DFT results

compound & symmetry & theory & result \\
\hline
Cs2CaGeI6 & P4/mmm & r2SCAN+rVV10 & theoretical Eg (direct) 1.29 eV; theoretical electronic band gap Eg with SOC included 1.06 eV \\
La(SH)3 & P63/m & HSE06 & theoretical Eg (direct) 3.39 eV; theoretical electronic band gap Eg with SOC included 3.38 eV \\
CoTiV4O12 & C2 & HSE06 & theoretical Eg (direct) 2.47 eV \\
Ni2FeTaO6 & R3 & HSE06 & theoretical Eg (direct) 3.61 eV; theoretical electronic band gap Eg with SOC included 3.58 eV \\